Computed values

compound & symmetry & theory & remark & mixing enthalpy with respect to C2/m VH$_{4}$O$_{2}$Cl$_{2}$ and C2/m VH$_{4}$O$_{2}$I$_{2}$ [meV per atom] \\
\hline
VH$_{4}$O$_{2}$ICl & Cm & AM05 & not the ground state; doubtful: the cell and its end members may not have kept one structure & 23.21 \\